Simulation summary

formula & space group & case & functional & result & observed \\
\hline
CaSiO₃ & #140 & - & DFT-r2SCAN & electronic contribution to the dielectric constant 3.55; minimum optical phonon frequency at q = 0 15 cm⁻¹; wavenumber of the highest vibrational mode at the Brillouin zone center with TO–LO splitting 916 cm⁻¹; average frequency of the IR-active modes 299 cm⁻¹ & - \\
AlCuRe & #129 & - & r²SCAN+rVV10 & magnetic moment 0.0 μ_B/atom & - \\
Hg2AsCl & Pmma & - & r²SCAN+D4 & D_calc 7.48 g cm⁻³; ΔE vs. competing phases 20 meV/atom & - \\
KGeP & #186 & - & r²SCAN+rVV10, averaged at 300 K & average effective mass of holes 0.43 mₑ & - \\
Sr5(PO4)3F & P63/m & - & DFT-r2SCAN & D_calc 4.12 g cm⁻³; ΔE vs. competing phases -24 meV/atom; cohesive energy Ec 5.84 eV per atom & density 4.132 g/cm³ (hexagonal, calculated from X-ray cell) \\
Sn₂AgLi₂ & #141 & wavelength: 633, thickness: 10 & PBEsol, from the optical spectrum & plasma frequency of the Drude term 4.49 eV & - \\
Hg3In2Se6 & C2 & - & optB86b-vdW & atomic volume 29 Å^3/atom & - \\
Mg3Cd2N & P-3m1 & - & DFT-r2SCAN & ΔEf -0.4 eV per atom & - \\